DFT results

Within G₀W₀@r2SCAN (with r2SCAN's spin-orbit coupling added), HgCdSeS (Cc) is found to have a calculated least direct gap by G0W0 with spin-orbit coupling of 0.82 eV and a calculated excess of the least direct gap over the band gap by G0W0 with spin-orbit coupling of 0.00 eV.

Within G₀W₀@r2SCAN (with r2SCAN's spin-orbit coupling added), LiAl2Te3I (Pma2) is found to have a calculated least direct gap by G0W0 with spin-orbit coupling of 2.98 eV and a calculated excess of the least direct gap over the band gap by G0W0 with spin-orbit coupling of 0.00 eV.

BaZr(BO3)2 (R-3c) was studied in G₀W₀@r2SCAN (with r2SCAN's spin-orbit coupling added), where its calculated least direct gap by G0W0 with spin-orbit coupling equals 7.27 eV and its calculated excess of the least direct gap over the band gap by G0W0 with spin-orbit coupling equals 0.00 eV.

Within G₀W₀@r2SCAN (with r2SCAN's spin-orbit coupling added), KYBeF6 (P2_1/m) is found to have a calculated least direct gap by G0W0 with spin-orbit coupling of 12.44 eV and a calculated excess of the least direct gap over the band gap by G0W0 with spin-orbit coupling of 0.06 eV.

Within G₀W₀@r2SCAN (with r2SCAN's spin-orbit coupling added), Ag2HgSnSe2S2 (C2) is found to have a calculated least direct gap by G0W0 with spin-orbit coupling of 0.54 eV and a calculated excess of the least direct gap over the band gap by G0W0 with spin-orbit coupling of 0.00 eV.

Sr2YSbO6 (P21/c) was studied in G₀W₀@r2SCAN (with r2SCAN's spin-orbit coupling added), where its calculated least direct gap by G0W0 with spin-orbit coupling equals 6.56 eV and its calculated excess of the least direct gap over the band gap by G0W0 with spin-orbit coupling equals 0.06 eV.

CsC2NS2O4F6 (C2/c) was studied in G₀W₀@r2SCAN (with r2SCAN's spin-orbit coupling added), where its calculated least direct gap by G0W0 with spin-orbit coupling equals 10.09 eV and its calculated excess of the least direct gap over the band gap by G0W0 with spin-orbit coupling equals 0.00 eV.

Within G₀W₀@r2SCAN (with r2SCAN's spin-orbit coupling added), MgInAlTe4 (I-4) is found to have a calculated least direct gap by G0W0 with spin-orbit coupling of 1.99 eV and a calculated excess of the least direct gap over the band gap by G0W0 with spin-orbit coupling of 0.00 eV.

Y3GaO6 (Cmc2_1) was studied in G₀W₀@r2SCAN (with r2SCAN's spin-orbit coupling added), where its calculated least direct gap by G0W0 with spin-orbit coupling equals 6.18 eV and its calculated excess of the least direct gap over the band gap by G0W0 with spin-orbit coupling equals 0.15 eV.

Within G₀W₀@r2SCAN (with r2SCAN's spin-orbit coupling added), Ga2AlAsTe3 (Cm) is found to have a calculated least direct gap by G0W0 with spin-orbit coupling of 1.07 eV and a calculated excess of the least direct gap over the band gap by G0W0 with spin-orbit coupling of 0.00 eV.

C6N4 (P21/c) was studied in G₀W₀@r2SCAN, where its calculated least direct gap by G0W0 with spin-orbit coupling equals 4.87 eV and its calculated excess of the least direct gap over the band gap by G0W0 with spin-orbit coupling equals 0.06 eV.

Within G₀W₀@r2SCAN (with r2SCAN's spin-orbit coupling added), Sc4Ga2O9 (P21/c) is found to have a calculated least direct gap by G0W0 with spin-orbit coupling of 6.06 eV and a calculated excess of the least direct gap over the band gap by G0W0 with spin-orbit coupling of 0.00 eV.